r2SCAN meta-GGA predicts that Al4GeSe2 (R-3m, rhombohedral) has a density of 3.28 g/cm³, an energy above competing phases of 136 meV/atom and a cohesive energy of 3.71 eV/atom.
r2SCAN+rVV10 predicts that TiNb3S6 (Pm, monoclinic) has a density of 4.82 g/cm³, an energy above competing phases of 115 meV/atom, a cohesive energy of 5.74 eV/atom and a states at Fermi level of 0.47 per eV per atom.